Calculated properties

1. Y3NiSn2 [Pnma], (201) surface: r2SCAN+rVV10 surface energy γ 1.28 J m-2
2. (20-1)-oriented Zr₈O₃N surface [C2/m, #12]: r²SCAN surface energy γ 1.69 J m-2
3. (112)-oriented MgSc₃C₄ surface [Immm, #71]: r²SCAN surface energy γ 1.43 J m-2
4. In₄Se₃ (tetraindium triselenide) [Pnnm, #58], (101) facet: GGA-PBEsol surface energy γ 0.36 J m-2
5. (01-11)-oriented VTaC surface [P3m1, #156]: r²SCAN surface energy γ 2.58 J m-2
6. POBr₃ (phosphorus oxybromide) [Pnma, #62], (001) facet: r2SCAN+rVV10 surface energy γ 0.15 J m-2
7. Na4SnGe2S6 [C2], (11-1) surface: r²SCAN surface energy γ 0.36 J m-2
8. (010)-oriented K₂GeAs₂ surface [Ibam, #72]: r2SCAN+rVV10 surface energy γ 0.27 J m-2
9. (10-1)-oriented InTe₅ surface [Cm, #8]: r2SCAN+rVV10 surface energy γ 0.36 J m-2
10. SnV4O12 [P-1], (010) surface: r2SCAN+rVV10 surface energy γ 0.63 J m-2
11. (100)-oriented CdMgO₂ surface [Pna2₁, #33]: r²SCAN surface energy γ 1.16 J m-2
12. KLiTe [P4/nmm], (001) surface: r2SCAN+rVV10 surface energy γ 0.23 J m-2
13. (11-20)-oriented SbAsTeSe₂ surface [R3m, #160]: r2SCAN+rVV10 surface energy γ 0.48 J m-2
14. (0001)-oriented In₂Ca surface [P6₃/mmc, #194]: r2SCAN+rVV10 surface energy γ 0.94 J m-2
15. (001)-oriented MoZr₄N₄ surface [I4/m, #87]: r²SCAN surface energy γ 1.74 J m-2
16. (110)-oriented CuRh₃ surface [I4/mmm, #139]: r²SCAN surface energy γ 2.36 J m-2